First-principles data

tetragonal YIn(PO₄)₂ (space group I-4m2, tetragonal) was studied in r2SCAN, where its Vzz(Y) equals -1.95 ×10²¹ V/m², its ηQ(Y) equals 0.00, its Vzz(In) equals -3.93 ×10²¹ V/m², its ηQ(In) equals 0.00, its abs(CQ) for In equals 73.4 MHz and its highest nuclear quadrupole resonance frequency of indium equals 12.2 MHz.
orthorhombic LaMg₅Ge₂ (space group Immm, orthorhombic) was studied in r2SCAN, where its Vzz(La) equals 10.5 ×10²¹ V/m², its ηQ(La) equals 0.13, its abs(CQ) for La equals 52.5 MHz, its highest nuclear quadrupole resonance frequency of lanthanum equals 11.2 MHz, its Vzz(Ge) equals 5.16 ×10²¹ V/m² and its ηQ(Ge) equals 0.26.
Within r2SCAN, hexagonal Y₂Ru₃Al (space group P6₃/mmc, hexagonal) is found to have a Vzz(Y) of 0.67 ×10²¹ V/m², a ηQ(Y) of 0.00, a Vzz(Ru) of -6.14 ×10²¹ V/m², a ηQ(Ru) of 0.80, an abs(CQ) for Ru of 68.3 MHz and a highest nuclear quadrupole resonance frequency of ruthenium of 18.7 MHz.
Within r2SCAN, tetragonal BaNbO₂N (space group P4/mmm, tetragonal) is found to have a Vzz(Ba) of 7.50 ×10²¹ V/m², a ηQ(Ba) of 0.00, an abs(CQ) for Ba of 42.8 MHz, a highest nuclear quadrupole resonance frequency of barium of 21.4 MHz, a Vzz(Nb) of -19.2 ×10²¹ V/m² and a ηQ(Nb) of 0.00.
Within r2SCAN+rVV10, SrUHfS6 (space group P-31c) is found to have a Vzz(Hf) of -6.48 ×10²¹ V/m², a ηQ(Hf) of 0.00, an abs(CQ) for Hf of 528 MHz, a highest nuclear quadrupole resonance frequency of hafnium of 113 MHz, a Vzz(S) of 1.40 ×10²¹ V/m² and a ηQ(S) of 0.59.
cubic MnTa₄Se₈ (space group F-43m, cubic) was studied in r2SCAN, where its Vzz(Mn) equals 0.009 ×10²¹ V/m², its ηQ(Mn) equals 0.00, its abs(CQ) for Mn equals 0.074 MHz, its highest nuclear quadrupole resonance frequency of manganese equals 0.022 MHz, its Vzz(Ta) equals 2.26 ×10²¹ V/m² and its ηQ(Ta) equals 0.01.
Within r2SCAN, orthorhombic MnFe₆Co₅ (space group Cmmm, orthorhombic) is found to have a Vzz(Mn) of -0.25 ×10²¹ V/m², a ηQ(Mn) of 0.69, an abs(CQ) for Mn of 2.00 MHz and a highest nuclear quadrupole resonance frequency of manganese of 0.558 MHz.
RaBeCl4 (space group Pnna) was studied in r2SCAN+rVV10, where its Vzz(Ra) equals 9.36 ×10²¹ V/m², its ηQ(Ra) equals 0.16, its Vzz(Be) equals -0.027 ×10²¹ V/m², its ηQ(Be) equals 0.01, its abs(CQ) for Be equals 0.034 MHz and its highest nuclear quadrupole resonance frequency of beryllium equals 0.017 MHz.
tetragonal MgCoIn₄ (space group I4/mcm, tetragonal) was studied in r2SCAN, where its Vzz(Mg) equals -1.86 ×10²¹ V/m², its ηQ(Mg) equals 0.00, its abs(CQ) for Mg equals 8.95 MHz, its highest nuclear quadrupole resonance frequency of magnesium equals 2.69 MHz, its Vzz(Co) equals 5.46 ×10²¹ V/m² and its ηQ(Co) equals 0.00.
Within r2SCAN, Sc5Sn2As (space group I4/mcm) is found to have a Vzz(Sn) of 11.0 ×10²¹ V/m², a ηQ(Sn) of 0.81, a Vzz(As) of 0.37 ×10²¹ V/m², a ηQ(As) of 0.00, an abs(CQ) for As of 2.79 MHz and a highest nuclear quadrupole resonance frequency of arsenic of 1.39 MHz.
Within r2SCAN, tetragonal GdRh₂B₂C (space group I4/mmm, tetragonal) is found to have a Vzz(Gd) of 1.04 ×10²¹ V/m², a ηQ(Gd) of 0.00, an abs(CQ) for Gd of 31.8 MHz, a highest nuclear quadrupole resonance frequency of gadolinium of 15.9 MHz, a Vzz(Rh) of 12.8 ×10²¹ V/m² and a ηQ(Rh) of 0.00.
MgPd6As (space group P4/mmm) was studied in r2SCAN, where its Vzz(Mg) equals 0.22 ×10²¹ V/m², its ηQ(Mg) equals 0.00, its abs(CQ) for Mg equals 1.08 MHz, its highest nuclear quadrupole resonance frequency of magnesium equals 0.324 MHz, its Vzz(As) equals 0.80 ×10²¹ V/m² and its ηQ(As) equals 0.00.
orthorhombic AmPN₃ (space group C222₁, orthorhombic) was studied in r2SCAN, where its Vzz(P) equals 1.71 ×10²¹ V/m² and its ηQ(P) equals 0.00.
Within r2SCAN+rVV10, triclinic C₁₆H₂₀CaO₁₂P₂ (space group P-1, triclinic) is found to have a Vzz(Ca) of -1.07 ×10²¹ V/m², a ηQ(Ca) of 0.83, an abs(CQ) for Ca of 1.06 MHz, a highest nuclear quadrupole resonance frequency of calcium of 0.210 MHz, a Vzz(P) of 5.06 ×10²¹ V/m² and a ηQ(P) of 0.39.
YOsPO (space group P4/nmm) was studied in r2SCAN, where its Vzz(Y) equals 5.94 ×10²¹ V/m², its ηQ(Y) equals 0.00, its Vzz(P) equals -3.89 ×10²¹ V/m², its ηQ(P) equals 0.00, its Vzz(O) equals 0.21 ×10²¹ V/m² and its ηQ(O) equals 0.00.
Within r2SCAN, ZrOsP (space group P-62m) is found to have a Vzz(Zr) of -5.17 ×10²¹ V/m², a ηQ(Zr) of 0.72, an abs(CQ) for Zr of 22.0 MHz and a highest nuclear quadrupole resonance frequency of zirconium of 6.10 MHz.
LaSeF (space group P-6m2) was studied in r2SCAN, where its Vzz(La) equals 11.8 ×10²¹ V/m², its ηQ(La) equals 0.00, its abs(CQ) for La equals 58.6 MHz, its highest nuclear quadrupole resonance frequency of lanthanum equals 12.6 MHz, its Vzz(Se) equals 3.26 ×10²¹ V/m² and its ηQ(Se) equals 0.00.
BaTeF6 (space group C2/m) was studied in r2SCAN, where its Vzz(Ba) equals -0.066 ×10²¹ V/m², its ηQ(Ba) equals 1, its abs(CQ) for Ba equals 0.378 MHz, its highest nuclear quadrupole resonance frequency of barium equals 0.218 MHz, its Vzz(Te) equals 0.031 ×10²¹ V/m² and its ηQ(Te) equals 0.54.
orthorhombic Rb₃TlTe₄ (space group Immm, orthorhombic) was studied in r2SCAN+rVV10, where its Vzz(Tl) equals 33.5 ×10²¹ V/m², its ηQ(Tl) equals 0.04, its Vzz(Te) equals 78.7 ×10²¹ V/m² and its ηQ(Te) equals 0.13.
trigonal Sc₂C (discandium carbide) (space group P-3m1, trigonal) was studied in r2SCAN, where its Vzz(Sc) equals 0.14 ×10²¹ V/m², its ηQ(Sc) equals 0.00, its abs(CQ) for Sc equals 0.724 MHz, its highest nuclear quadrupole resonance frequency of scandium equals 0.155 MHz, its Vzz(C) equals 0.57 ×10²¹ V/m² and its ηQ(C) equals 0.00.
CaRh4Zn8 (space group I4/mmm) was studied in r2SCAN, where its Vzz(Ca) equals 2.35 ×10²¹ V/m², its ηQ(Ca) equals 0.00, its abs(CQ) for Ca equals 2.31 MHz, its highest nuclear quadrupole resonance frequency of calcium equals 0.496 MHz, its Vzz(Rh) equals -12.3 ×10²¹ V/m² and its ηQ(Rh) equals 0.18.
orthorhombic KTl₂Sn₂Br₇ (space group Imm2, orthorhombic) was studied in r2SCAN+rVV10, where its Vzz(K) equals -0.67 ×10²¹ V/m², its ηQ(K) equals 0.14, its abs(CQ) for K equals 0.977 MHz, its highest nuclear quadrupole resonance frequency of potassium equals 0.490 MHz, its Vzz(Tl) equals -5.67 ×10²¹ V/m² and its ηQ(Tl) equals 0.90.
monoclinic Cu₄CoBr₆F (space group Cm, monoclinic) was studied in r2SCAN+U, where its Vzz(Co) equals 7.82 ×10²¹ V/m², its ηQ(Co) equals 0.07, its abs(CQ) for Co equals 79.5 MHz, its highest nuclear quadrupole resonance frequency of cobalt equals 17.0 MHz, its Vzz(F) equals -0.82 ×10²¹ V/m² and its ηQ(F) equals 0.12.
Within r2SCAN, tetragonal Nb₅Zn (space group P4/mmm, tetragonal) is found to have a Vzz(Zn) of -1.16 ×10²¹ V/m², a ηQ(Zn) of 0.00, an abs(CQ) for Zn of 3.42 MHz and a highest nuclear quadrupole resonance frequency of zinc of 1.03 MHz.
CaCrZr2N4 (space group Cmcm) was studied in r2SCAN, where its Vzz(Ca) equals -1.59 ×10²¹ V/m², its ηQ(Ca) equals 0.99, its abs(CQ) for Ca equals 1.56 MHz, its highest nuclear quadrupole resonance frequency of calcium equals 0.300 MHz, its Vzz(Cr) equals -2.31 ×10²¹ V/m² and its ηQ(Cr) equals 0.75.
orthorhombic KPdZrF₇ (space group Pnna, orthorhombic) was studied in r2SCAN, where its Vzz(K) equals 1.76 ×10²¹ V/m², its ηQ(K) equals 0.04, its abs(CQ) for K equals 2.56 MHz, its highest nuclear quadrupole resonance frequency of potassium equals 1.28 MHz, its Vzz(Zr) equals 4.38 ×10²¹ V/m² and its ηQ(Zr) equals 0.93.
Within r2SCAN, ZrPt5Al (space group P4/mmm) is found to have a Vzz(Zr) of -2.39 ×10²¹ V/m², a ηQ(Zr) of 0.00, an abs(CQ) for Zr of 10.2 MHz, a highest nuclear quadrupole resonance frequency of zirconium of 3.06 MHz, a Vzz(Al) of 0.19 ×10²¹ V/m² and a ηQ(Al) of 0.00.
tetragonal LaNiIrSnP (space group P4/nmm, tetragonal) was studied in r2SCAN, where its Vzz(La) equals 2.94 ×10²¹ V/m², its ηQ(La) equals 0.00, its abs(CQ) for La equals 14.7 MHz, its highest nuclear quadrupole resonance frequency of lanthanum equals 3.14 MHz, its Vzz(Ni) equals -1.64 ×10²¹ V/m² and its ηQ(Ni) equals 0.00.
Within r2SCAN, orthorhombic CsBa(BH₄)₃ (space group P2₁2₁2, orthorhombic) is found to have a Vzz(Cs) of 3.17 ×10²¹ V/m², a ηQ(Cs) of 0.96, an abs(CQ) for Cs of 0.263 MHz, a highest nuclear quadrupole resonance frequency of cesium of 0.051 MHz, a Vzz(Ba) of 1.74 ×10²¹ V/m² and a ηQ(Ba) of 0.77.
trigonal Ni₂RhZn₆ (space group P-3m1, trigonal) was studied in r2SCAN, where its Vzz(Ni) equals 0.30 ×10²¹ V/m², its ηQ(Ni) equals 0.00, its abs(CQ) for Ni equals 1.17 MHz, its highest nuclear quadrupole resonance frequency of nickel equals 0.584 MHz, its Vzz(Rh) equals -2.35 ×10²¹ V/m² and its ηQ(Rh) equals 0.00.
Within r2SCAN, monoclinic ordered PdSn₀.₇₅Si₀.₂₅ (space group Pm, monoclinic) is found to have a Vzz(Si) of -2.31 ×10²¹ V/m² and a ηQ(Si) of 0.95.
CsAgCu2S2 (space group C2/m) was studied in r2SCAN+rVV10, where its Vzz(Cu) equals -8.81 ×10²¹ V/m², its ηQ(Cu) equals 0.03, its abs(CQ) for Cu equals 46.8 MHz, its highest nuclear quadrupole resonance frequency of copper equals 23.4 MHz, its Vzz(S) equals 3.74 ×10²¹ V/m² and its ηQ(S) equals 0.22.